First-principles data

Within RPBE//rev-vdW-DF2, the dissociation of adsorbed PF3 into adsorbed PF2 and F on the Co/Si-terminated CoSi(100) surface (remark: not checked against measurements) is found to have a reaction energy (each species adsorbed separately) of 0.31 eV.